DFT results

With PBEsol, we obtain for BaFe2Ga5 [Immm, No. 71] a formation energy of -0.22 eV per atom.

With r2SCAN, we obtain for HfMoW2O10 [Cm, No. 8] a formation energy of -2.52 eV per atom.

With SevenNet-l3i5+D3(BJ) (machine-learned potential), we obtain for MgSnN2 [Cm] a formation energy of -0.46 eV per atom.

Calculations on Ag3In2 [P-3m1, No. 164] with r2SCAN yield a formation energy of -0.03 eV per atom.

Calculations on In2TiSe3 [P21/m] with rev-vdW-DF2 yield a formation energy of -0.73 eV per atom.

With r2SCAN, we obtain for Zr2TiCN2 [P3m1, No. 156] a formation energy of -1.67 eV per atom.

With r2SCAN, we obtain for Ca4Hf3O10 [I4/mmm, No. 139] a formation energy of -3.54 eV per atom.

Calculations on ZrSnSi4CGe5 [R3, No. 146] with LDA (remark: doubtful: it includes the strain energy of another functional's geometry) yield a formation energy of 0.27 eV per atom.

With SevenNet-l3i5 (machine-learned potential), we obtain for Hf4Zn2Ga5 [P2/m, No. 10] a formation energy of -0.37 eV per atom.

With AM05, we obtain for LaCu2Ga [P63/mmc] a formation energy of -0.32 eV per atom.

Calculations on BaCuO2 (barium cuprate) [Cmmm, No. 65] with PBEsol yield a formation energy of -1.63 eV per atom.

With rSCAN, we obtain for LiCdInSe3 [Cm, No. 8] (remark: doubtful: it includes the strain energy of another functional's geometry) a formation energy of -0.94 eV per atom.